crystal; space group; case; theory; remark; result
Cu2O; Pn-3m; Cl on O's site next to Zn on Cu's site; DFT (r2SCAN); "the host may rearrange around Cl_O–Zn_Cu(-2); the host may rearrange around Cl_O(-1)"; E_b (Cl_O (q = -1) + Zn_Cu (q = -1) -> (Cl_O–Zn_Cu) (q = -2), positive = bound) 0.66 eV
monoclinic BaSc2Si3O10; P21/m; self-localized electron; DFT (r2SCAN); -; "self-trapping energy 0.98 eV; trap level below the conduction band edge 2.15 eV; lattice deformation energy 1.17 eV; hopping barrier 0.28 eV"
triclinic BaSbSe2F(012) surface; P-1; SbSe (out of SbSe2) termination above Se (out of SbSe2) and Ba, from the bulk band edges; r²SCAN+rVV10; -; E_vac − E_VBM 5.23 eV
orthorhombic BaIn2Se4; Fddd; H interstitial; DD-RSH-CAM; -; "(+/-) transition level above the valence band 2.17 eV; (+/-) transition level below the conduction band 1.04 eV"
hexagonal Sr5V3O12F; P63/m; F vacancy, at the chemical potential limit most favorable to the defect; r²SCAN with HSE06 band edges; further charges may be stable; "formation energy (charge +1, Fermi level at VBM) -3.90 eV; formation energy (charge 0, Fermi level at VBM) 0.79 eV"
α-AgSbS2; C2/c; F on S's site, site 8f at 0.14 0.15 0.7, in the growth that favours it most; r²SCAN with HSE06 band edges; -; "formation energy (charge +1, Fermi level at VBM) -0.32 eV; formation energy (charge -1, Fermi level at VBM) 2.41 eV"
orthorhombic TlPbI2Cl; Cmcm; -; r²SCAN+rVV10; -; "calculated minimum direct band gap 2.83 eV; calculated SOC-corrected band gap 1.89 eV"
rhombohedral BaTiO3; -; substitutional Ta on the Ti site; hybrid DFT (HSE06); further charges may be stable; full width at half maximum of the emission band at 300 K for hole capture at charge 0 0.63 eV
NiAu2Bi4; R-3m; -; r²SCAN+rVV10; -; "layer exfoliation energy 58.2 meV Å⁻²; exfoliation energy E_exf 127 meV atom⁻¹; E_exf (lower-energy stacking) 73.6 meV Å⁻²; N(E_F) of the monolayer 0.59 per eV per atom; work function W of the 2D sheet 4.25 eV"
orthorhombic BaAl4S7; Pmn21; Al self-interstitial; DD-RSH-CAM; further charges may be stable; "(3+/2+) triple donor level above the valence band 1.54 eV; (3+/2+) triple donor level below the conduction band 3.38 eV; (2+/+) double donor level above the valence band 2.44 eV; (2+/+) double donor level below the conduction band 2.49 eV"
PbSnTe2; P4/mmm; (001) surface, ending in PbTe over SnTe, from the bulk band edges; r²SCAN+rVV10; -; conduction band minimum below the vacuum level 3.48 eV
B2 RuAl(110) surface; Pm-3m; RuAl termination above RuAl; DFT (r2SCAN); -; "change in distance of the outermost Ru atoms from the slab midplane on relaxation -0.01 Å; change in distance of the outermost Al atoms from the slab midplane on relaxation -0.04 Å"
cubic IrPS; P213; S vacancy; r²SCAN with HSE06 band edges; -; 300 K emission peak width (FWHM) for capture of a CBM electron by the +1 charge state 0.29 eV
tetragonal BeSiP2; I-42d; H interstitial; DD-RSH-CAM; -; "(+/-) transition level above the valence band 1.39 eV; (+/-) transition level below the conduction band 0.55 eV"
orthorhombic Ti3Sn7O20; Cmmm; substitutional Cr on the Sn site, crystallographic site 4l, atomic coordinates 0, 0.5, 0.1; r²SCAN with HSE06 band edges; -; "N_unpaired (q = +2) 0.00; N_unpaired (q = +1) 1; N_unpaired (q = 0) 2; N_unpaired (q = -1) 3"
Pd0.367Hg0.633Se; F-43m; randomly mixed alloy; r²SCAN+rVV10; The cell didn't keep the structure that is given, since its atoms moved up to 1.7 Å from their sites and it was strained by 10%, so its values are those of a distorted form; "average Hg–Se bond length 2.74 Å; average Pd–Se bond length 2.49 Å"
TeO2; Ima2; (010) surface, ending in O over TeO2, from the bulk band edges; hybrid DFT (HSE06); -; conduction band minimum below the vacuum level 3.71 eV
cubic GaP; -; substitutional N on the P site paired with a H interstitial; hybrid DFT (HSE06); -; "net magnetic moment of the defect with charge +1 0 μ_B; net magnetic moment of the defect with charge 0 1 μ_B; net magnetic moment of the defect with charge -1 0 μ_B"
tetragonal CuAl3As2Se2; P-4m2; substitutional N on the Se site; hybrid DFT (HSE06); further charges may be stable; "(0/-) acceptor level above the valence band 0.46 eV; (0/-) acceptor level below the conduction band 1.57 eV"
rhombohedral Ba4TiRu3O12(01-12) surface; R-3m; BaO termination above BaO2; DFT (r2SCAN); -; "change in distance of the outermost O atoms from the slab midplane on relaxation -0.13 Å; change in distance of the outermost Ba atoms from the slab midplane on relaxation -0.18 Å"
hexagonal La2O3; -; substitutional Al on the La site paired with a La vacancy; DFT (r2SCAN); Al_La–v_La can rearrange into a lower defect; metastable (2-/3-) triple acceptor level above the valence band 0.54 eV
hexagonal YAg2Zn3(0001) surface; P6/mmm; half a plane of Zn termination above YAg2; DFT (r2SCAN); -; change in distance of the outermost Zn atoms from the slab midplane on relaxation -0.28 Å
tetragonal SrMgAu2Ga(001) surface; I-4m2; half a plane of Sr termination above Au; DFT (r2SCAN); -; E_vac − E_F 2.08 eV
tetragonal KNbF6(102) surface; P42/mcm; F termination above F and F; DFT (r2SCAN); -; mean of the two principal surface stresses (tension positive) 0.2 N/m
Mo2Se3S; P-6m2; neutral Se vacancy, site 2g at 0 0 0.31, Se-rich; r²SCAN+rVV10; -; "unrelaxed formation energy E_f 3.11 eV; change in total magnetization 0.0 μ_B"
trigonal SrNbVO6(10-10) surface; P3; half a plane of SrO2 termination above V, from the bulk band edges; DFT (r2SCAN); -; conduction band minimum below the vacuum level 3.76 eV
monoclinic Y2Sc4Al3C3(20-1) surface; C2/c; Sc termination above C and Sc; DFT (r2SCAN); -; E_vac − E_F 2.77 eV
trigonal Zn2SeS; P3m1; substitutional F on the Se site; hybrid DFT (HSE06); -; "(+/-) transition level above the valence band 2.20 eV; (+/-) transition level below the conduction band 0.46 eV"
monoclinic Ba4PdN; C2/m; -; r²SCAN+rVV10; -; calculated bandgap 0.00 eV
trigonal La2O2Se; P-3m1; Se antisite on the O site; r²SCAN with HSE06 band edges; -; "no-phonon line energy for electron trapping by the defect in charge state +1 2.88 eV; Franck-Condon shift d_FC for capture of an electron by a center of charge +1 0.63 eV; mean phonon energy of the q → q − 1 electron-capture transition with q = +1 27 meV; HR factor S, lower limit (e⁻ capture, charge state +1) 23.8; classical activation energy for non-radiative electron capture by a centre of charge +1 1.99 eV; emission maximum assuming radiative electron capture by a center of charge +1 2.25 eV"
triclinic Cs(C2HO4)(C2H2O4)·2H2O(100) surface; P-1; CsH (out of CsH2) termination above O and, on the other side, H (out of CsH2) termination above HO; r²SCAN+rVV10; -; "γ_avg 0.27 J m-2; height of occupied surface states above the valence-band maximum (VBM) 0.25 eV; mean tensile surface stress τ (in-plane average) 0.2 N/m"
monoclinic C2H6BaN8O4; C2/c; neutral C vacancy, in the carbon-rich limit; r²SCAN+rVV10; -; change in total magnetization 0.0 μ_B